| crystal | space group | theory | volume [Å³/atom] |
|---|---|---|---|
| Ta2WCo9 | R-3m | EAM (force field) | 12.2 |
| Ta2Ga3 | P4/m | PBEsol | 15.9 |
| AlGeRu2 | P4/mmm | PBE | 13.6 |
| KN9Na2 | C2/m | PBEsol | 16.1 |
| Bi2Ca12O3PSb3 | Fmm2 | revPBE+D3(BJ) | 24.5 |
| CdCsN2Y | P-4m2 | PW91 | 25.0 |
| FeCoPtNi | Cm | PET-OMat-S (machine-learned potential) | 12.5 |
| Ge2MgO4Sn | Amm2 | LDA | 14.9 |